Pm-3m LaPb3 (110) on top of F-43m YNiSb (110) by r²SCAN+rVV10 with HSE06 band edges (remark: this method failed a lab check: a barrier's change between two metals on one substrate) → electron barrier height 0.18 eV, hole barrier height 0.22 eV
Fm-3m GeTe(100) on Fm-3m LaP(100) by r²SCAN+rVV10 → work per unit area to separate the interface into two free surfaces 1.08 J m-2, shortest nearest-neighbour distance across the interface 2.50 Å, interface dipole 1.24 eV
Pmn21 tungsten ditelluride (001) deposited on Im-3m chromium (111) by r²SCAN+rVV10 → work per unit area to separate the interface into two free surfaces 1.46 J m-2, shortest nearest-neighbour distance across the interface 2.63 Å, contact potential 0.95 eV
Ti3Sb/aluminum nitride (10-10) interface by r²SCAN with HSE06 band edges (remark: this method failed its lab check) → electron barrier height 2.55 eV, hole barrier height 3.06 eV